Compound & Space group & Theory & Remark & Result \\
\hline
Ag3NiB3O7 & P-1 & PBE+U & - & cell volume per atom 12.2 Å³/atom \\
LaScAl2O6 & No. 164 & DFT-PBEsol & without LO-TO splitting & top zone-centre optical mode 840 cm-1 \\